DFT results

When NiSrN3 (C2/m) is calculated with r2SCAN meta-GGA, the density-of-states mass of conduction electrons is 4.0 m_0, the conduction band effective density of states Nc at 300 K is 2e+20 per cm³, the splitting between the lowest and second-lowest conduction bands is 0.60 eV, the hole effective mass mp* is 4.6 m_0, the hole DOS effective mass is 8.1 m_0 and the hole effective density of states (Nv) at 300 K is 5.8e+20 per cm³. When In2F3 (P-1) is calculated with r2SCAN meta-GGA, the density-of-states mass of conduction electrons is 0.36 m_0, the conduction band effective density of states Nc at 300 K is 5.4e+18 per cm³, the splitting between the lowest and second-lowest conduction bands is 3.31 eV, the hole effective mass mp* is 0.76 m_0, the hole DOS effective mass is 2.0 m_0 and the hole effective density of states (Nv) at 300 K is 7.2e+19 per cm³. We ran r2SCAN meta-GGA on CdHF3 (P21/c) and found that its density-of-states mass of conduction electrons is 0.47 m_0, its conduction band effective density of states Nc at 300 K is 8e+18 per cm³, its splitting between the lowest and second-lowest conduction bands is 3.19 eV, its hole effective mass mp* is 12 m_0, its hole DOS effective mass is 13 m_0 and its hole effective density of states (Nv) at 300 K is 1.2e+21 per cm³. When hexagonal magnesium boron nitride is calculated with r2SCAN meta-GGA, the density-of-states mass of conduction electrons is 0.36 m_0, the conduction band effective density of states Nc at 300 K is 5.4e+18 per cm³, the splitting between the lowest and second-lowest conduction bands is 0.33 eV, the hole effective mass mp* is 3.2 m_0, the hole DOS effective mass is 6.7 m_0 and the hole effective density of states (Nv) at 300 K is 4.4e+20 per cm³. We ran r2SCAN+rVV10 on PbCsSeF (R-3m) and found that its density-of-states mass of conduction electrons is 6.5 m_0, its conduction band effective density of states Nc at 300 K is 4.1e+20 per cm³, its splitting between the lowest and second-lowest conduction bands is 0.35 eV, its hole effective mass mp* is 0.92 m_0, its hole DOS effective mass is 3.9 m_0 and its hole effective density of states (Nv) at 300 K is 1.9e+20 per cm³. We ran r2SCAN meta-GGA on Na2NiRh2Se6 (C2/m) and found that its density-of-states mass of conduction electrons is 1.6 m_0, its conduction band effective density of states Nc at 300 K is 4.9e+19 per cm³, its splitting between the lowest and second-lowest conduction bands is 0.30 eV, its hole effective mass mp* is 4.1 m_0, its hole DOS effective mass is 11 m_0 and its hole effective density of states (Nv) at 300 K is 8.8e+20 per cm³. We ran r2SCAN meta-GGA on AuAg3Te2 (I4132) and found that its density-of-states mass of conduction electrons is 0.53 m_0, its conduction band effective density of states Nc at 300 K is 9.7e+18 per cm³, its splitting between the lowest and second-lowest conduction bands is 0.00 eV, its hole effective mass mp* is 0.75 m_0, its hole DOS effective mass is 5.6 m_0 and its hole effective density of states (Nv) at 300 K is 3.3e+20 per cm³. When barium trisulfide (P21212) is calculated with r2SCAN+rVV10, the density-of-states mass of conduction electrons is 0.64 m_0, the conduction band effective density of states Nc at 300 K is 1.3e+19 per cm³, the splitting between the lowest and second-lowest conduction bands is 0.22 eV, the hole effective mass mp* is 2.0 m_0, the hole DOS effective mass is 4.2 m_0 and the hole effective density of states (Nv) at 300 K is 2.1e+20 per cm³. We ran r2SCAN meta-GGA on AgCrZrS4 (P2/m) and found that its density-of-states mass of conduction electrons is 1.9 m_0, its conduction band effective density of states Nc at 300 K is 6.3e+19 per cm³, its CB1–CB2 separation within the CBM spin channel is 0.00 eV, its hole effective mass mp* is 0.66 m_0, its hole DOS effective mass is 0.84 m_0 and its hole effective density of states (Nv) at 300 K is 1.9e+19 per cm³. When VTlCs2F6 (R-3m) is calculated with r2SCAN+U, the density-of-states mass of conduction electrons is 16 m_0, the conduction band effective density of states Nc at 300 K is 1.7e+21 per cm³, the CB1–CB2 separation within the CBM spin channel is 1.58 eV, the energy separation to the opposite-spin conduction band minimum is 1.20 eV, the hole DOS effective mass is 25 m_0 and the hole effective density of states (Nv) at 300 K is 3.2e+21 per cm³. We ran r2SCAN meta-GGA on Mg2TlNaCl8 (P2/m) and found that its density-of-states mass of conduction electrons is 0.78 m_0, its conduction band effective density of states Nc at 300 K is 1.7e+19 per cm³, its splitting between the lowest and second-lowest conduction bands is 4.40 eV, its hole effective mass mp* is 4.8 m_0, its hole DOS effective mass is 7.6 m_0 and its hole effective density of states (Nv) at 300 K is 5.3e+20 per cm³. We ran r2SCAN meta-GGA on W2AgBaO8 (P-1) and found that its density-of-states mass of conduction electrons is 6.3 m_0, its conduction band effective density of states Nc at 300 K is 4e+20 per cm³, its CB1–CB2 separation within the CBM spin channel is 2.59 eV, its hole effective mass mp* is 0.79 m_0, its hole DOS effective mass is 2.5 m_0 and its hole effective density of states (Nv) at 300 K is 9.7e+19 per cm³. When VFe3Zn2O8 (C2/m) is calculated with r2SCAN+U, the density-of-states mass of conduction electrons is 3.7 m_0, the conduction band effective density of states Nc at 300 K is 1.8e+20 per cm³, the CB1–CB2 separation within the CBM spin channel is 0.28 eV, the hole effective mass mp* is 3.7 m_0, the hole DOS effective mass is 5.9 m_0 and the hole effective density of states (Nv) at 300 K is 3.6e+20 per cm³. When MnGa2PuO8 (Cmmm) is calculated with r2SCAN meta-GGA, the density-of-states mass of conduction electrons is 1.2 m_0, the conduction band effective density of states Nc at 300 K is 3.1e+19 per cm³, the CB1–CB2 separation within the CBM spin channel is 0.35 eV, the energy separation to the opposite-spin conduction band minimum is 0.75 eV, the hole effective mass mp* is 1.9 m_0 and the hole DOS effective mass is 1.7 m_0. When NdLa2K3O6 (C2/m) is calculated with r2SCAN meta-GGA, the density-of-states mass of conduction electrons is 1.7 m_0, the conduction band effective density of states Nc at 300 K is 5.8e+19 per cm³, the splitting between the lowest and second-lowest conduction bands is 0.46 eV, the hole effective mass mp* is 3.9 m_0, the hole DOS effective mass is 9.0 m_0 and the hole effective density of states (Nv) at 300 K is 6.7e+20 per cm³. We ran r2SCAN meta-GGA on PdAg2Cl2F2 (Cmce) and found that its density-of-states mass of conduction electrons is 4.0 m_0, its conduction band effective density of states Nc at 300 K is 2e+20 per cm³, its splitting between the lowest and second-lowest conduction bands is 0.00 eV, its hole effective mass mp* is 1.0 m_0, its hole DOS effective mass is 1.1 m_0 and its hole effective density of states (Nv) at 300 K is 3e+19 per cm³. When MnCaF4 (I4/mcm) is calculated with r2SCAN+U, the density-of-states mass of conduction electrons is 0.57 m_0, the conduction band effective density of states Nc at 300 K is 1.1e+19 per cm³, the CB1–CB2 separation within the CBM spin channel is 1.03 eV, the hole effective mass mp* is 14 m_0, the hole DOS effective mass is 14 m_0 and the hole effective density of states (Nv) at 300 K is 1.3e+21 per cm³. We ran r2SCAN+rVV10 on HgNa4Br4 (I4/m) and found that its density-of-states mass of conduction electrons is 1.3 m_0, its conduction band effective density of states Nc at 300 K is 3.7e+19 per cm³, its splitting between the lowest and second-lowest conduction bands is 0.75 eV, its hole effective mass mp* is 5.0 m_0, its hole DOS effective mass is 5.2 m_0 and its hole effective density of states (Nv) at 300 K is 2.9e+20 per cm³. We ran r2SCAN meta-GGA on KHgHF6 (P-1) and found that its density-of-states mass of conduction electrons is 14 m_0, its conduction band effective density of states Nc at 300 K is 1.3e+21 per cm³, its splitting between the lowest and second-lowest conduction bands is 4.74 eV, its hole effective mass mp* is 5.0 m_0, its hole DOS effective mass is 9.8 m_0 and its hole effective density of states (Nv) at 300 K is 7.7e+20 per cm³. We ran r2SCAN+rVV10 on C7H5KO5S (P-1) and found that its density-of-states mass of conduction electrons is 7.0 m_0, its conduction band effective density of states Nc at 300 K is 4.7e+20 per cm³, its splitting between the lowest and second-lowest conduction bands is 0.04 eV, its hole effective mass mp* is 7.7 m_0, its hole DOS effective mass is 7.8 m_0 and its hole effective density of states (Nv) at 300 K is 5.5e+20 per cm³. We ran r2SCAN meta-GGA on K4P2O6·4H2O (Cc) and found that its density-of-states mass of conduction electrons is 0.74 m_0, its conduction band effective density of states Nc at 300 K is 1.6e+19 per cm³, its splitting between the lowest and second-lowest conduction bands is 0.79 eV, its hole effective mass mp* is 8.7 m_0, its hole DOS effective mass is 13 m_0 and its hole effective density of states (Nv) at 300 K is 1.2e+21 per cm³. We ran r2SCAN+U on Na2CoGeO4 (Pc) and found that its density-of-states mass of conduction electrons is 0.24 m_0, its conduction band effective density of states Nc at 300 K is 3e+18 per cm³, its CB1–CB2 separation within the CBM spin channel is 3.21 eV, its energy separation to the opposite-spin conduction band minimum is 0.21 eV, its hole effective mass mp* is 11 m_0 and its hole DOS effective mass is 9.0 m_0. We ran r2SCAN+rVV10 on Cs3NbTe2S2 (Fmm2) and found that its density-of-states mass of conduction electrons is 1.2 m_0, its conduction band effective density of states Nc at 300 K is 3.3e+19 per cm³, its splitting between the lowest and second-lowest conduction bands is 0.16 eV, its hole effective mass mp* is 1.8 m_0, its hole DOS effective mass is 3.9 m_0 and its hole effective density of states (Nv) at 300 K is 1.9e+20 per cm³. When LaBaO2I (P21/m) is calculated with r2SCAN+rVV10, the density-of-states mass of conduction electrons is 0.46 m_0, the conduction band effective density of states Nc at 300 K is 7.7e+18 per cm³, the splitting between the lowest and second-lowest conduction bands is 0.49 eV, the hole effective mass mp* is 3.0 m_0, the hole DOS effective mass is 6.8 m_0 and the hole effective density of states (Nv) at 300 K is 4.5e+20 per cm³. We ran r2SCAN meta-GGA on GaHgNa2F8 (Cmmm) and found that its density-of-states mass of conduction electrons is 19 m_0, its conduction band effective density of states Nc at 300 K is 2.1e+21 per cm³, its CB1–CB2 separation within the CBM spin channel is 3.91 eV, its hole effective mass mp* is 14 m_0, its hole DOS effective mass is 22 m_0 and its hole effective density of states (Nv) at 300 K is 2.6e+21 per cm³. When WSr2O5 (C2/c) is calculated with r2SCAN meta-GGA, the density-of-states mass of conduction electrons is 1.1 m_0, the conduction band effective density of states Nc at 300 K is 2.7e+19 per cm³, the splitting between the lowest and second-lowest conduction bands is 0.37 eV, the hole effective mass mp* is 2.0 m_0, the hole DOS effective mass is 2.8 m_0 and the hole effective density of states (Nv) at 300 K is 1.2e+20 per cm³. We ran r2SCAN meta-GGA on pyrochlore neodymium zirconate and found that its density-of-states mass of conduction electrons is 0.82 m_0, its conduction band effective density of states Nc at 300 K is 1.8e+19 per cm³, its splitting between the lowest and second-lowest conduction bands is 0.98 eV, its hole effective mass mp* is 1.7 m_0, its hole DOS effective mass is 6.4 m_0 and its hole effective density of states (Nv) at 300 K is 4.1e+20 per cm³. When platinum(II) sulfide (P42/m) is calculated with r2SCAN meta-GGA, the density-of-states mass of conduction electrons is 0.72 m_0, the conduction band effective density of states Nc at 300 K is 1.5e+19 per cm³, the splitting between the lowest and second-lowest conduction bands is 1.57 eV, the hole effective mass mp* is 1.0 m_0, the hole DOS effective mass is 3.4 m_0 and the hole effective density of states (Nv) at 300 K is 1.6e+20 per cm³. When SnCu2BaSe3S (P1) is calculated with r2SCAN+rVV10, the density-of-states mass of conduction electrons is 0.27 m_0, the conduction band effective density of states Nc at 300 K is 3.6e+18 per cm³, the splitting between the lowest and second-lowest conduction bands is 1.00 eV, the hole effective mass mp* is 0.65 m_0, the hole DOS effective mass is 1.1 m_0 and the hole effective density of states (Nv) at 300 K is 2.9e+19 per cm³. We ran r2SCAN+rVV10 on C9H14CuF3O3S (P-1) and found that its density-of-states mass of conduction electrons is 7.1 m_0, its conduction band effective density of states Nc at 300 K is 4.8e+20 per cm³, its splitting between the lowest and second-lowest conduction bands is 0.03 eV, its hole DOS effective mass is 24 m_0, its hole effective density of states (Nv) at 300 K is 2.9e+21 per cm³ and its valence-band separation Ev1 − Ev2 is 0.00 eV. When orthorhombic gallium ferrite (Pna21) is calculated with r2SCAN+U, the density-of-states mass of conduction electrons is 7.7 m_0, the conduction band effective density of states Nc at 300 K is 5.4e+20 per cm³, the CB1–CB2 separation within the CBM spin channel is 0.00 eV, the energy separation to the opposite-spin conduction band minimum is 0.18 eV, the hole effective mass mp* is 4.8 m_0 and the hole DOS effective mass is 2.6 m_0. When C13H12N4O3S (P21/m) is calculated with r2SCAN+rVV10, the density-of-states mass of conduction electrons is 14 m_0, the conduction band effective density of states Nc at 300 K is 1.3e+21 per cm³, the splitting between the lowest and second-lowest conduction bands is 0.00 eV, the hole effective mass mp* is 3.1 m_0, the hole DOS effective mass is 3.9 m_0 and the hole effective density of states (Nv) at 300 K is 2e+20 per cm³.